When Ti4ZnN2 in Cmcm is calculated with r2SCAN+D3(BJ), the electronic density of states near the Fermi level (within about 0.4 eV) is 0.425 states/eV per atom.

When a neutral niobium-site vacancy in hexagonal VNbCSn in P-6m2, no. 187 (32-atom host supercell) is calculated with GGA-PBEsol, the electronic density of states near the Fermi level (within about 0.4 eV) is 0.668 states/eV per atom.

When hexagonal Y₆NiSn₂ in P-62m, no. 189 is calculated with LDA, the electronic density of states near the Fermi level (within about 0.4 eV) is 1.365 states/eV per atom.

When chromium incorporated on the iron sublattice (site 4 of 4) in cubic Fe₁₃Ge₃ in Pm-3m, no. 221 (doped with 7.69% chromium) is calculated with GGA-PBEsol (remark: doubtful), the electronic density of states near the Fermi level (within about 0.4 eV) is 0.914 states/eV per atom, the DOS spin polarization near EF is 2.05 %, the total spin moment per cell is 20.76 μ_B and the max. atomic spin moment ms is 2.403 μ_B.

When gallium incorporated on the silicon sublattice in tetragonal HfRu₂Si₂ in I4/mmm, no. 139 (1-in-10 replacement) is calculated with HSE12s, the electronic density of states near the Fermi level (within about 0.4 eV) is 0.271 states/eV per atom.

When Pt substituting for Rh in Sc4RhCo2Zn in R-3m (1 in 4) is calculated with GGA-PBEsol, the electronic density of states near the Fermi level (within about 0.4 eV) is 0.587 states/eV per atom, the DOS spin polarization near EF is 1.70 %, the total spin moment per cell is 0.831 μ_B and the max. atomic spin moment ms is 0.192 μ_B.

When cobalt incorporated on the nickel sublattice in monoclinic ZrNi₂In₅ in C2/m, no. 12 (1-in-8 replacement) is calculated with HSE06, the electronic density of states near the Fermi level (within about 0.4 eV) is 0.299 states/eV per atom.

When B8 AlAs is calculated with optB86b-vdW (remark: doubtful), the electronic density of states near the Fermi level (within about 0.4 eV) is 0.217 states/eV per atom.